Simulation summary

At the r2SCAN meta-GGA level, Zn$_{4}$YAl (P6/mmm, no. 191) shows a resistivity from phonons at 300 K (in the basal plane) of 14.41 μΩ cm, a resistivity from phonons at 300 K (along c) of 15.06 μΩ cm, an electron-phonon coupling constant λ of 0.340 and an electrons' mean free path at 300 K of 11.05 nm.

At the DFT (PBEsol) level, GaSr$_{2}$O$_{4}$ (I4/mmm, no. 139) (using the Sr$_{2}$AlO$_{4}$ cell parameters) (remark: doubtful) shows a resistivity from phonons at 300 K (in the basal plane) of 90.76 μΩ cm, a resistivity from phonons at 300 K (along c) of 152.0 μΩ cm, an electron-phonon coupling constant λ of 0.440 and an electrons' mean free path at 300 K of 1.939 nm.

According to r2SCAN meta-GGA, Al$_{5}$CuY$_{3}$ (P$\bar{6}$2m, no. 189) has a resistivity from phonons at 300 K (in the basal plane) of 35.56 μΩ cm, a resistivity from phonons at 300 K (along c) of 47.06 μΩ cm, an electron-phonon coupling constant λ of 0.473 and an electrons' mean free path at 300 K of 5.982 nm.

According to DFT (PBEsol), Y$_{3}$Si$_{2}$ (P4/mbm, no. 127) (using the Sc$_{3}$Si$_{2}$ cell parameters) has a resistivity from phonons at 300 K (in the basal plane) of 81.03 μΩ cm, a resistivity from phonons at 300 K (along c) of 111.3 μΩ cm, an electron-phonon coupling constant λ of 0.556 and an electrons' mean free path at 300 K of 2.315 nm.